[TASK on r2SCAN geometries] In2O3 (Ia-3) with H on 1.04% of the O sites (4.8×10²⁰ cm⁻³), periodic array of neutral dopants, at the undoped r2SCAN lattice, no spin-orbit coupling (remark: the same calculation in HSE06 missed its lab check): theoretical ΔE_g on doping (host-like band edges) = 0.073 eV
[HSE06 on r2SCAN+rVV10 geometries] MoS2 (2H polytype, P63/mmc) containing 5.8×10²⁰ P atoms per cm³ on 1.56% of its S lattice sites, bulk layered crystal, periodic array of neutral dopants, at the undoped r2SCAN+rVV10 lattice, no spin-orbit coupling (remark: this method missed its lab check): theoretical ΔE_g on doping (host-like band edges) = -0.109 eV